Computed values

A film with its surfaces parallel to the (010) planes of titanium orthosilicate (TiSiO₄) (thickness t ≈ 9 Å (ordered-cell indices), S substitution at the outermost O sites) was studied in HSE06, where its theoretical E_gap equals 1.58 eV.

Within LDA, a film with its surfaces parallel to the (001) planes of Ca₃Mg₂In₂ (thickness t ≈ 10 Å (ordered-cell indices), Sr substitution at the outermost Ca sites) is found to have a theoretical E_gap of 0.00 eV.

Ag₁₂SnGeS₂O₁₆ (space group No. 119) was studied in HSE06, where its theoretical E_gap equals 0.64 eV.

the YCu₄Zn₂(100) surface (space group No. 139) (9.5 Å slab) was studied in HSE06, where its theoretical E_gap equals 0.00 eV.